First-principles data

aqueous species Ga(H3SiO4)2(H2O)4⁺, octahedral, singlet, ligand bound by 2 O, protonated at O ×6; ligand, in any protonation state: silicate; B3LYP-D4/C-PCM with 12 explicit outer waters; mean bond length from Ga to the ligand's O 1.897 Å; mean bond length from Ga to water 2.066 Å; number of hydrogen bonds donated to the outer waters 10; number of hydrogen bonds accepted from the outer waters 4